{"formula": "amorphous InGaZnO4 with a low mass density of 4.75 g cm⁻³", "case": "O atom (neighbours Ga at 1.80 Å (which has 4 O), Zn at 1.91 Å (4 O), In at 2.10 Å (5 O)), quenched, defect-free, sample ID 2, 1 eV broadening applied, energy calibrant: measured ZnO peak", "xc": "r2SCAN with half a core hole", "remark": "such values missed their lab check; a learned potential made the glass", "O K-edge absorption threshold (taken at a cross-section of 0.25 Mb) [eV]": 531.97, "centre of gravity of the oxygen K-edge X-ray absorption spectrum over 528–548 eV [eV]": 539.05, "O K-edge XAS peak position (1st of 2 peaks) [eV]": 536.0, "O K-edge absorption peak energy (2nd of 2 peaks) [eV]": 544.9}